Calculated properties

Cu₂InBS₄ (space group I4̄, no. 82) | an optimally tuned hybrid (PBE-based, with a spin-orbit correction) | calculated excess of the least direct gap over the band gap, by the optimally tuned hybrid 0.00 eV
alpha-gallia (space group R3̄c, no. 167) | an optimally tuned hybrid (PBE-based, with a spin-orbit correction) | calculated excess of the least direct gap over the band gap, by the optimally tuned hybrid 0.24 eV
Ag₂GeO₃ (silver metagermanate) (space group P2₁2₁2₁, no. 19) | an optimally tuned hybrid (PBE-based, with a spin-orbit correction) | calculated excess of the least direct gap over the band gap, by the optimally tuned hybrid 0.01 eV
Ca₄Al₆O₁₃ (C4A3) (space group I4̄3m, no. 217) | an optimally tuned hybrid (PBE-based) | calculated excess of the least direct gap over the band gap, by the optimally tuned hybrid 0.02 eV | tuned share of exact exchange at short range 30.7 % | spread of the Wannier function that it's tuned on 1.14 Å²
NbSbO4 (space group P-1) | an optimally tuned hybrid (PBE-based, with a spin-orbit correction) | calculated excess of the least direct gap over the band gap, by the optimally tuned hybrid 0.01 eV
HgMoO₄ (mercuric molybdate) (space group C2/c, no. 15) | an optimally tuned hybrid (PBE-based, with a spin-orbit correction) | calculated excess of the least direct gap over the band gap, by the optimally tuned hybrid 0.27 eV
m-hafnium dioxide | an optimally tuned hybrid (PBE-based, with a spin-orbit correction) | calculated excess of the least direct gap over the band gap, by the optimally tuned hybrid 0.08 eV
La₃Lu₂Ga₃O₁₂ (LLGG) (space group Ia3̄d, no. 230) | an optimally tuned hybrid (PBE-based, with a spin-orbit correction) | calculated excess of the least direct gap over the band gap, by the optimally tuned hybrid 0.00 eV
Ga2AlN3 (space group Cmc21) | an optimally tuned hybrid (PBE-based, with a spin-orbit correction) | calculated excess of the least direct gap over the band gap, by the optimally tuned hybrid 0.00 eV
AgInS₂ (AIS) (space group P4̄m2, no. 115) | an optimally tuned hybrid (PBE-based, with a spin-orbit correction) | calculated excess of the least direct gap over the band gap, by the optimally tuned hybrid 0.00 eV
ZnBeO₂ (space group Pna2₁, no. 33) | an optimally tuned hybrid (PBE-based, with a spin-orbit correction) | calculated excess of the least direct gap over the band gap, by the optimally tuned hybrid 0.00 eV
CsK(ClO4)2 (space group P21/m) | an optimally tuned hybrid (PBE-based, with a spin-orbit correction) | calculated excess of the least direct gap over the band gap, by the optimally tuned hybrid 0.00 eV
PbTi(BO₃)₂ (space group R3̄, no. 148) | an optimally tuned hybrid (PBE-based, with a spin-orbit correction) | calculated excess of the least direct gap over the band gap, by the optimally tuned hybrid 0.20 eV
Hg2ZnS3 (space group Cmc21) | an optimally tuned hybrid (PBE-based, with a spin-orbit correction) | calculated excess of the least direct gap over the band gap, by the optimally tuned hybrid 0.00 eV
BiCuO2 (space group P21/m) | an optimally tuned hybrid (PBE-based, with a spin-orbit correction) | calculated excess of the least direct gap over the band gap, by the optimally tuned hybrid 0.38 eV
Zn₂SiSe₄ (space group I4̄2m, no. 121) | an optimally tuned hybrid (PBE-based, with a spin-orbit correction) | calculated excess of the least direct gap over the band gap, by the optimally tuned hybrid 0.00 eV
GaO (gallium(II) oxide) (space group Imm2, no. 44) | an optimally tuned hybrid (PBE-based, with a spin-orbit correction) | calculated excess of the least direct gap over the band gap, by the optimally tuned hybrid 0.00 eV
Bi₂Ge₂O₇ (space group C2/m, no. 12) | an optimally tuned hybrid (PBE-based, with a spin-orbit correction) | calculated excess of the least direct gap over the band gap, by the optimally tuned hybrid 0.00 eV
Ag₂CuAsS₄ (space group I4̄, no. 82) | an optimally tuned hybrid (PBE-based, with a spin-orbit correction) | calculated excess of the least direct gap over the band gap, by the optimally tuned hybrid 0.00 eV
2H-copper(I) gallium oxide | an optimally tuned hybrid (PBE-based, with a spin-orbit correction) | calculated excess of the least direct gap over the band gap, by the optimally tuned hybrid 1.36 eV
Si₂BP (space group I4̄2d, no. 122) | an optimally tuned hybrid (PBE-based) | calculated excess of the least direct gap over the band gap, by the optimally tuned hybrid 0.00 eV | tuned share of exact exchange at short range 19.5 % | spread of the Wannier function that it's tuned on 1.90 Å²
NaLuTe₂ (space group R3̄m, no. 166) | an optimally tuned hybrid (PBE-based, with a spin-orbit correction) | calculated excess of the least direct gap over the band gap, by the optimally tuned hybrid 1.33 eV
CsSbSe2 (space group P21/c) | an optimally tuned hybrid (PBE-based, with a spin-orbit correction) | calculated excess of the least direct gap over the band gap, by the optimally tuned hybrid 0.26 eV
ZnSnSbP (space group Cc, no. 9) | an optimally tuned hybrid (PBE-based, with a spin-orbit correction) | calculated excess of the least direct gap over the band gap, by the optimally tuned hybrid 0.00 eV